triclinic Cd4SiGe3P4As4 (space group P1) by DFT-r2SCAN => volume 24 Å³ per atom
trigonal GaAlNP (space group P3m1) by PET-OMat-S (machine-learned potential) => volume 16 Å³ per atom
monoclinic InGaB2As4 (space group Cm) by MACE-MPA-0+D3(BJ) (machine-learned potential) => volume 19 Å³ per atom
tetragonal Pt2Pd3Cu (space group P4/mmm) by DFT-r2SCAN => volume 14 Å³ per atom